First-principles data

AmNa<sub>3</sub>Sb<sub>2</sub> [P-3m1] / r2SCAN+rVV10 / DOS(E<sub>F</sub>) (with SOC): 0.51 per eV per atom